formula  case  theory  remark  result
the reaction Ir(hfac)(CO)2* → Ir(CO)2* + hfac* on Ir(111) precovered with 11.2 Al per nm²  1.61 nm² cell, hfac: hexafluoroacetylacetonate  RPBE//rev-vdW-DF2  the surface itself rearranges; the search may have missed a lower arrangement of the layer; the saddle is mainly another motion than the bond's breaking; further bonds break past the saddle  apparent activation energy relative to the gas-phase reactant -3.36 eV
V_As defect in the vicinity of the interface between HfO2 and the In-terminated (001) surface of InAs  5.0 Å deep in InAs, measured from interface 1 (upper cation-terminated (001) face of InAs against HfO2), 4 In neighbours  TASK  one site in one model; the defect moves or rebonds away from this site; not converged with the cell's size; the same calculation in HSE06 missed its lab check  effective correlation energy U_eff at charge state -2 -0.19 eV
AlN (aluminum nitride)  Ca_Al–v_N center, charge +1, spin 1/2, about Cs symmetry, nucleus: Ca with 4 N at 2.19 to 2.87 Å, part of the defect, 3.11 Å from the atom with the most spin  PBEsol on HSE06 geometries  -  ⁴³Ca nuclear quadrupole coupling constant -2.65 MHz; spin-up minus spin-down electron count in the atom's Voronoi cell 0.158 electrons
amorphous SiO2 with 4.1 F per nm²  etch step (*O)3SiF + CF4(g) → (*O)2SiF2 + *OCF3 (CF4 breaking the Si-O back bond), at the Si that starts bonded to F at 1.56, O at 1.61, O at 1.62 and O at 1.64 Å, whose 1.64 Å bond breaks, 1.45 nm² cell  transition-state theory on RPBE//r2SCAN+rVV10  r2SCAN+rVV10 missed its lab check on barriers; one patch of a glass that a learned potential made; one site of one small amorphous model; the surface is metastable, as it has a lower form  base-10 logarithm of the reaction rate in s⁻¹ per unoccupied site, starting from the gaseous reactant at 1 Torr and 25 °C -63.8; base-10 logarithm of the reaction rate in s⁻¹ per unoccupied site, starting from the gaseous reactant at 1 Torr and 250 °C -35.5; base-10 logarithm of the reaction rate in s⁻¹ per unoccupied site, starting from the gaseous reactant at 1 Torr and 600 °C -20.3